Ti3Pd5 [P4/mmm], -1.6% isotropic strain within the (110) plane; r2SCAN; out-of-plane strain ε_⊥ for the (110) orientation: 1.266 %
In5P2As2Sb [I-4m2]; r2SCAN; volume per atom: 28.6 Å³ per atom
Cs4BiAsSb4 [Fmm2]; PBEsol; minimum optical phonon frequency ω_min at the Γ point (imaginary modes negative): 18.43 cm^-1
SrRhSn [P4/nmm], uniaxial strain ε = +2% along [110]; r2SCAN; computed energy band gap: 0.00 eV